compound  symmetry  functional  result
CuCaBN  P4/nmm  DFT-PBEsol  c33 253.6 GPa; c44 66.75 GPa; ν (Hill average) 0.256; longitudinal wave velocity of the polycrystalline aggregate 6.982 km/s; S-wave velocity of the polycrystalline material 4.000 km/s; elastic Debye temperature θD 578.2 K
TiY₃O  Pm3̄m  LAK  net magnetization 0.67 Bohr magnetons per atom